Simulation summary

[PBEsol] rhombohedral Mg3O7Zn4 (space group R3, no. 146), neutral vacant Mg site, periodic cell with 28 atoms: net spin moment of the cell = 2 μB, largest spin moment on one atom = 0.245 μB
[SCAN+rVV10] orthorhombic MoO3, Li atom occupying a Mo lattice site, x_Li = 12.5%: net spin moment of the cell = 1 μB, largest spin moment on one atom = 0.839 μB
[HSE06+SOC] gamma-GaSe, Mo atom occupying a Se lattice site (site 2 of 2), on 1 of 14 sublattice sites: net spin moment of the cell = 1.999 μB, largest spin moment on one atom = 1.862 μB, largest orbital moment on one atom, in size = 0.724 μB
[r²SCAN] monoclinic AsIn4P2Sb (space group Pm, no. 6), neutral Sb-on-In antisite defect (site 7 of 8), periodic cell with 32 atoms (remark: doubtful): net spin moment of the cell = 0.111 μB, largest spin moment on one atom = 0.021 μB
[PBEsol] Ta2VO6 (space group P42/mnm), Bi substituting for V, 1 in 4 (remark: not the ground state; doubtful: the moment doesn't fit the electron count, so bands are partly filled on this k-mesh): net spin moment of the cell = 8.66 μB, largest spin moment on one atom = 1.978 μB
[PBEsol] trigonal CsFeMo2O8 (space group P-3m1, no. 164), neutral vacant O site (3-fold site), periodic cell with 36 atoms (remark: not the ground state): net spin moment of the cell = 13 μB, largest spin moment on one atom = 3.581 μB
[r2SCAN+D3(BJ)] trigonal GaIn3S2Se2 (space group P3m1, no. 156), Sn atom occupying an In lattice site (site 4 of 6), on 1 of 18 sublattice sites (remark: doubtful): net spin moment of the cell = 0.334 μB, largest spin moment on one atom = 0.049 μB
[PBEsol] monoclinic Ag2CdSSe3Sn (space group Cm, no. 8), Cr atom occupying a Sn lattice site, on 1 of 4 sublattice sites: net spin moment of the cell = 1.926 μB, largest spin moment on one atom = 1.933 μB
[TASK] CsAuS (space group Cmcm), As substituting for S, 1 in 8: net spin moment of the cell = 0.998 μB, largest spin moment on one atom = 0.354 μB
[vdW-DF-C09] Sr2CuO3 (space group Immm), V substituting for Sr, 1 in 10: net spin moment of the cell = 0.001 μB, largest spin moment on one atom = 0.001 μB
[r²SCAN] triclinic FeLa2O6Sc (space group P-1, no. 2), neutral vacant La site, periodic cell with 30 atoms (remark: not the ground state; doubtful): net spin moment of the cell = 12 μB
[PBEsol] rhombohedral BiBr6InRb2 (space group R3, no. 146), Sr atom occupying a Rb lattice site (site 1 of 2), on 1 of 6 sublattice sites (remark: doubtful: the moment doesn't fit the electron count, so bands are partly filled on this k-mesh): net spin moment of the cell = 0.556 μB, largest spin moment on one atom = 0.170 μB
[HSE06] CuInGa4O8 (space group F-43m), neutral O vacancy (next to 1 Cu and 3 Ga), 28-atom cell: net spin moment of the cell = 0.000 μB, largest spin moment on one atom = 0.000 μB
[r2SCAN+D3(BJ)-ATM] 2H-SeZn, Ta atom occupying a Zn lattice site, on 1 of 24 sublattice sites (remark: doubtful: the moment doesn't fit the electron count, so bands are partly filled on this k-mesh): net spin moment of the cell = 2.75 μB, largest spin moment on one atom = 1.465 μB
[TM] triclinic Br2PdSe6 (space group P-1, no. 2), Te atom occupying a Br lattice site, on 1 of 6 sublattice sites: net spin moment of the cell = 1 μB, largest spin moment on one atom = 0.260 μB
[mBEEF] MgAg2SnS4 (space group P-42m), As substituting for S, 1 in 16: net spin moment of the cell = 1 μB, largest spin moment on one atom = 0.257 μB